With r2SCAN with HSE06 band edges, we obtain for K on Ba's site in BaSiO3 (R-3m) (site 6c at 0 0 0.21, in the growth that favours it most) (remark: further charges may be stable) an energy of defect formation with the Fermi level at the gap centre of -0.57 eV.

With DFT (r2SCAN), we obtain for La2Ni15Au2 (No. 166) a magnitude of the Au quadrupole coupling constant of 208 MHz and a highest Au NQR frequency of 104 MHz.